## GaAs [#216], primary As recoil, 24.8 eV transferred to an atom coordinated to 4 Ga, single event, 144 atoms per cell, 0 K, initial momentum along [-0.08 -1 -0.75], 33° off the direction to a bonded atom, As lying 4.0 Å downrange at a lateral offset of 0.6 Å
r²SCAN molecular dynamics results
displacement of the primary knock-on atom from its lattice site at 674.97 fs: 4.03 Å
displacement of the primary knock-on atom from its lattice site at 1012.47 fs: 4.53 Å